Calculated properties

At the PET-OMat-S (machine-learned potential) level, Ga3B5In4P8As4 in C2 shows a bulk modulus of 86 GPa.
According to PBEsol, Ir5CuAl4 in P4/mmm has a bulk modulus of 250 GPa.
At the MACE-MPA-0 (machine-learned potential) level, Pt6CuAgZn in Fmm2 shows a bulk modulus of 192 GPa.
According to HISS, MgHg2STeSe in P1 has a bulk modulus of 52 GPa.
At the rVV10 level, TaMoS4 in Pc shows a bulk modulus of 56 GPa.
At the PET-OMAD-S (machine-learned potential) level, Mg2CdHgTe3Se in P1 shows a bulk modulus of 38 GPa.
At the EAM (force field) level, PdNi7 in P4/mmm shows a bulk modulus of 167 GPa.
At the r²SCAN level, V5Al in Cmmm shows a bulk modulus of 178 GPa.
At the PET-OMAD-S (machine-learned potential) level, Pd6Cu3AgSb2 in Cm shows a bulk modulus of 150 GPa.
At the GFN1-xTB (tight binding) level, InGa2Al2P5 in I-4m2 shows a bulk modulus of 71 GPa.
According to MACE-MPA-0 (machine-learned potential), Ta2Ru in Fmmm has a bulk modulus of 274 GPa.
At the PET-OMat-S (machine-learned potential) level, La4PdPt3Ge4N4 in I-42m shows a bulk modulus of 123 GPa.
At the PET-OMat-S (machine-learned potential) level, Hf4ZnAlN2 in P-6m2 shows a bulk modulus of 140 GPa.
According to PBEsol, Ni5Ga2Si in I4/mmm has a bulk modulus of 202 GPa.
At the PET-OMAD-S (machine-learned potential) level, Ta2NbMo9 in Immm shows a bulk modulus of 239 GPa.
According to MACE-MPA-0 (machine-learned potential), KAgO2 in Cmcm has a bulk modulus of 30 GPa.
At the HSE06 level, SrTaNiAs2 in F222 shows a bulk modulus of 77 GPa.
According to MACE-MPA-0+D3(BJ) (machine-learned potential), ordered Mg0.25Cd0.75Te in P-43m has a bulk modulus of 38 GPa.
According to PET-OMAD-S (machine-learned potential), K4InBr4Cl in I4/m has a bulk modulus of 16 GPa.
At the PBEsol level, HfTiZr2Co2Si4 in C222 (remark: doubtful: it relaxed to a cell whose proportions differ from the given one's by over 8%) shows a bulk modulus of 154 GPa.
According to SevenNet-l3i5 (machine-learned potential), AcHO2 in P21 (remark: doubtful) has a bulk modulus of 67 GPa.
According to HSE06, Sc9ZrIn2 in P4/mmm has a bulk modulus of 65 GPa.
According to SevenNet-l3i5 (machine-learned potential), NaCl-type CuO has a bulk modulus of 172 GPa.
According to PET-OMat-S (machine-learned potential), Au3Ag3Al2 in P-62m has a bulk modulus of 108 GPa.